DFT-PBEsol run on Ti₃Bi(100) surface (I4/mmm, No. 139) finished: work function Φ = 3.87 eV
DFT (r2SCAN) run on NiPt2Si6 (Immm), (031) surface, no spin finished: work function Φ = 4.55 eV
DFT (r2SCAN) run on ZrWSi(001) surface (Pnma, No. 62) finished: work function Φ = 4.15 eV
DFT (r2SCAN) run on MnP-type palladium monosilicide(111) surface finished: work function Φ = 4.79 eV
DFT (r2SCAN) run on Nb2Ni5Cu (P4/mmm), (112) surface, no spin finished: work function Φ = 4.71 eV
DFT-PBEsol run on Zr3Sb (P42/n), (110) surface finished: work function Φ = 3.56 eV
DFT (r2SCAN) run on ScNiIn(201) surface (Pmma, No. 51), no spin finished: work function Φ = 3.82 eV
DFT (r2SCAN) run on Ti₂BN(011̄8) surface (R3̄m, No. 166) finished: work function Φ = 3.96 eV